Computed values

* bare W(110), surface W atom (bonded to 10 W, and to F of the adsorbate; 0.1 Å above the adsorbate-free surface's top heavy atom; one of 4 alike) beside reacted F2 (split into 2 × F (on W)), coverage 0.88 per nm²: r²SCAN ΔSCF on r²SCAN+rVV10 geometries (remark: its lab check passed, but had no case like this; other products may be lower) W 4f7/2 binding energy (referenced to the Fermi level, calibrated to one measured line) 31.43 eV, W 4f7/2 binding energy shift relative to the substrate peak 0.03 eV, W 4f7/2 BE shift from the substrate line (initial-state part only) 0.27 eV, W 4f7/2 XPS shift due to final-state effects, measured from the substrate's own peak -0.24 eV